| compound | system | theory | remark | minimum B-Cu distance [Å] | Q_Bader of solute B [e] | normal expansion relative to the clean grain boundary [Å] |
|---|---|---|---|---|---|---|
| B at the coherent twin boundary of a Σ3 (111)[1-10] symmetric tilt bicrystal of fcc Cu | interstitial, 1.51 solute atoms per nm² | r2SCAN | the solute's site lies off the boundary plane | 1.94 | -0.25 | 0.09 |